DFT results

[r2SCAN+rVV10 shifted to the HSE06 gap] monoclinic Na2CaCeBr8 (sodium calcium cerium bromide) (P2/m, No. 10): RI at 589 nm (36° from the c axis) = 2.12, refractive index along the b axis at 589 nm = 2.25, refractive index for 589 nm light polarised at an angle of 33° to the a-axis = 2.45
[r²SCAN] SrEu2Al2Ge4 (C2/m): plasma energy ħω_p = 0.95 eV, root-mean-square Fermi velocity = 2.57 ×10⁵ m/s, interconnect figure of merit ρλ = 161 ×10⁻¹⁶ Ω m², lowest Drude plasma frequency = 0.70 eV, largest principal plasma frequency = 1.25 eV, ρλ product along the best axis = 105 ×10⁻¹⁶ Ω m²
[r²SCAN] Ta6VOs (I4/mmm): DOS at the Fermi level = 0.76 per eV per atom
[r²SCAN] orthorhombic intermetallic Sr3Au9In2 (Immm, No. 71): shear modulus = 15.3 GPa, tensile modulus = 43.0 GPa, transverse contraction ratio = 0.41, density = 11.7 g/cm³, bulk modulus of elasticity = 77.6 GPa, elastic anisotropy (universal index) = 1.9
[r2SCAN+rVV10] orthorhombic Ba2AgInTe5 (barium silver indium telluride) (Cmc21, No. 36): E_f = -1.04 eV per atom
[r²SCAN] tetragonal intermetallic SrFeSn3 (I4mm, No. 107): absorption cross section per particle volume (C_abs/V) for a small sphere immersed in water, 400 to 700 nm = 15 μm²/μm³, absorption cross section per particle volume (C_abs/V) for a small sphere immersed in water, 700 to 1350 nm = 5.7 μm²/μm³
[r²SCAN] hexagonal intermetallic Sc10Ga3Bi3 (P-62m, No. 189): average net Bader charge per Sc atom = 1.26 e, average net Bader charge per Ga atom = -2.26 e, average net Bader charge per Bi atom = -1.94 e
[r²SCAN] Ba8Ag2As (Cm): As 4p electron count per atom (filled states) = 5.0, arsenic 4p band centre (filled states only, Fermi level at zero) = -2.22 eV
[r2SCAN+rVV10] tetragonal NaInSnSe4 (sodium indium tin selenide) (I-4, No. 82), Mössbauer signal from 119Sn nuclei: δIS (Sn, rel. to CaSnO3 or SnO2) = 1.54 mm/s, ΔEQ(Sn) = -0.75 mm/s, Vzz at the Sn nucleus = 9.04 ×10²¹ V/m², ηQ(Sn) = 0.00
[r2SCAN+U+rVV10] triclinic RbHg2TiBr8 (rubidium mercury titanium bromide) (P-1, No. 2): energy above the convex hull = 49 meV atom⁻¹, density = 5.03 g/cm³, formation energy per atom including spin-orbit coupling = -1.055 eV per atom
[r²SCAN] CaAg11Zn (C2/m): average volume per atom = 18.6 Å³/atom
[r²SCAN] tetragonal CuZrGeAs (P4/nmm, No. 129): Vzz at the Zr nucleus = 1.15 ×10²¹ V/m², ηQ(Zr) = 0.00, Zr quadrupolar coupling constant CQ (absolute value) = 4.89 MHz, highest Zr NQR frequency = 1.47 MHz, Vzz at the Cu nucleus = 1.35 ×10²¹ V/m², ηQ(Cu) = 0.00
[r²SCAN] tetragonal Ca2MnPd3Ge4 (calcium manganese palladium germanide) (P-4m2, No. 115): logarithmic volume derivative of the magnetic moment = 0.56, bulk modulus of elasticity = 89.6 GPa
[r²SCAN] rhombohedral intermetallic Sr4Ag2In (R-3m, No. 166): Sr 4d PDOS at EF (states/eV/Sr atom) = 0.58, Ag 4d PDOS at EF (states/eV/Ag atom) = 0.038, In 5s PDOS at EF (states/eV/In atom) = 0.020, In 5p PDOS at EF (states/eV/In atom) = 1.19
[r2SCAN+U] monoclinic CrZnAs2O7 (P21/c, No. 14): Bader volume averaged over Zn sites = 9.3 Å3, Bader volume averaged over Cr sites = 11.6 Å3, Bader volume averaged over As sites = 7.5 Å3, Bader volume averaged over O sites = 14.3 Å3
[r²SCAN] tetragonal intermetallic ScMg2Ag3 (P4/mmm, No. 123): mean imaginary part of the interband dielectric function from 800 to 2500 nm = 29
[r²SCAN] cubic intermetallic Mg5Zn24 (I-43m, No. 217): average net Bader charge per Mg atom = 1.59 e, average net Bader charge per Zn atom = -0.33 e
[r²SCAN] rhombohedral intermetallic Sc4Pd2CuZn (R-3m, No. 166): CIELAB lightness L* = 67, CIE 1976 a* coordinate = 13, CIE b* = 13, colour coordinate C* (CIELAB) = 18
[r²SCAN] La4Co2Ag (Cmcm): Ag 4d electron count per atom (filled states) = 9.8, silver 4d band centre (filled states only, Fermi level at zero) = -5.11 eV
[GW (G0W0 from r2SCAN)] rhombohedral CdMgSeS (R3m, No. 160): theoretical minimum vertical gap between the valence and conduction bands = 2.88 eV, spectral weight of the quasiparticle peak at the VBM = 0.78, quasiparticle renormalization factor Z at the CBM = 0.81, theoretical electronic band gap Eg with SOC included = 2.77 eV, theoretical direct band gap with SOC = 2.77 eV
[r²SCAN] tetragonal intermetallic NbCuAl2 (P4/mmm, No. 123): average volume per atom = 14.8 Å³/atom
[r²SCAN] Zr5Sn3B (P63/mcm): plasma energy ħω_p = 2.69 eV, root-mean-square Fermi velocity = 3.28 ×10⁵ m/s, interconnect figure of merit ρλ = 24.2 ×10⁻¹⁶ Ω m², lowest Drude plasma frequency = 1.84 eV, largest principal plasma frequency = 3.86 eV, ρλ product along the best axis = 12.4 ×10⁻¹⁶ Ω m²
[r2SCAN+SOC] Cs3SiTe3 (C2/m): VB spin splitting = 0.00 meV, valence-band spin-splitting constant = 0.00 eV Å, spin splitting of the conduction band = 0.00 meV, spin-splitting coefficient αCB = 0.00 eV Å
[HSE06] BiZrTaO6 (P-31c): theoretical minimum vertical gap between the valence and conduction bands = 4.03 eV, theoretical electronic band gap Eg with SOC included = 2.88 eV, theoretical direct band gap with SOC = 3.14 eV